amorphous InGaZnO4, Zn atom (neighbours O at 1.87, 1.89 and 1.91 Å; nearest metal Ga at 2.98 Å; 2.7 Å from the defect) at an O vacancy (charge +2; the missing O was bonded to 1 In, 2 Ga and 1 Zn; nearest metals Ga at 2.2 Å, Ga at 2.2 Å, In at 2.3 Å, Zn at 2.7 Å and In at 3.3 Å) by HSE06 ΔSCF on r2SCAN geometries (remark: not checked against measurements; a learned potential made the glass; without the cell's charged background, about 0.2 eV higher per unit of positive charge) -> Zn 2p chemical shift in binding energy, referenced to the average of all Zn sites in the defect-free film 0.73 eV
zincite (zinc(II) oxide), N-for-O substitution, charge -1, atom: Zn with 1 N at 1.91 Å and 3 O at 2.01 to 2.02 Å, 1.9 Å from the defect by HSE06 ΔSCF on r2SCAN geometries (remark: such values missed their lab check, which had only other elements) -> change in zinc 2p binding energy from its perfect-crystal value -1.06 eV